Simulation summary

At the r2SCAN+rVV10 level, an interstitial Pt atom (Ptᵢ) in trigonal tellurium (P3₁21, No. 152) (remark: this charge state isn't settled) shows a QTAIM charge of the Pt atom with the defect in the +2 charge state of -0.41 e.
At the DFT (r2SCAN) level, an interstitial Pt atom (Ptᵢ) in alpha-gallium oxide shows a QTAIM charge of the Pt atom with the defect in the +3 charge state of 1.11 e, a QTAIM charge of the Pt atom with the defect in the +2 charge state of 0.77 e and a QTAIM charge of the Pt atom with the defect in the 0 charge state of -0.02 e.
At the DFT (r2SCAN) level, a Pt-for-Zn substitution (Pt_Zn) in zinc-blende ZnSe (remark: this charge state isn't settled) shows a QTAIM charge of the Pt atom with the defect in the +1 charge state of 0.19 e.
According to DFT (r2SCAN), a Pt-for-Zn substitution (Pt_Zn) in ordered Mg₀.₁₂₅Zn₀.₈₇₅Se (F4̄3m, No. 216) (ordered compound, not a random alloy, Wyckoff site 4b, 4 × Se at d_avg = 2.47 Å) has a QTAIM charge of the Pt atom with the defect in the 0 charge state of 0.10 e, a QTAIM charge of the Pt atom with the defect in the -1 charge state of -0.07 e and a QTAIM charge of the Pt atom with the defect in the -2 charge state of -0.35 e.
At the r2SCAN+rVV10 level, a Pt-for-Ge substitution (Pt_Ge) in ordered GeSe₀.₇₅S₀.₂₅ (P1̄, No. 2) (ordered alloy, 2i site coordinated by 1 S and 2 Se, mean distance 2.53 Å) shows a QTAIM charge of the Pt atom with the defect in the +1 charge state of 0.02 e, a QTAIM charge of the Pt atom with the defect in the 0 charge state of -0.10 e and a QTAIM charge of the Pt atom with the defect in the -2 charge state of -0.30 e.
According to r2SCAN+rVV10, an interstitial Pt atom (Ptᵢ) in arsenic triselenide (C2/m, No. 12) has a QTAIM charge of the Pt atom with the defect in the +4 charge state of 0.19 e, a QTAIM charge of the Pt atom with the defect in the +2 charge state of -0.03 e, a QTAIM charge of the Pt atom with the defect in the 0 charge state of -0.19 e and a QTAIM charge of the Pt atom with the defect in the -2 charge state of -0.23 e.